Calculated properties

1. trigonal AlGa2N3 (No. 156), +2% biaxial strain in the (0001) plane, other dimensions held: PET-OMat-S (machine-learned potential) E(ε) − E(0) 12.29 meV per atom, mean in-plane stress σ∥ (positive = tensile) 8.340 GPa
2. rhombohedral BiAlO3 (R3c), +1% biaxial strain in the (11-20) plane: DFT (r2SCAN) E(ε) − E(0) 1.684 meV per atom, mean in-plane stress σ∥ (positive = tensile) 2.761 GPa